First-principles data

According to MACE-MPA-0 (machine-learned potential), Sr2ZrRuO6 (I4/m) has a lowest Γ-point phonon frequency excluding acoustic modes (imaginary reported as negative) of -44.31 cm⁻¹.

According to r2SCAN+D3(BJ)-ATM, LaSc₂BiO₆ (R3, no. 146) has a lowest Γ-point phonon frequency excluding acoustic modes (imaginary reported as negative) of 84.24 cm⁻¹.

At the GFN1-xTB (tight binding) level, ordered AlAs₀.₇₅P₀.₂₅ (P3m1, no. 156) shows a lowest Γ-point phonon frequency excluding acoustic modes (imaginary reported as negative) of 40.38 cm⁻¹.

At the r2SCAN level, MgGeN₂ (R3m, no. 160) ((0001) in-plane biaxial strain of -0.8%) shows a lowest Γ-point phonon frequency excluding acoustic modes (imaginary reported as negative) of 158.5 cm⁻¹.